Calculations on Ba5V5O14 [C2/m] with r2SCAN+U yield an E_above_hull of 3 meV atom⁻¹ and a theoretical density of 5.53 g cm⁻³.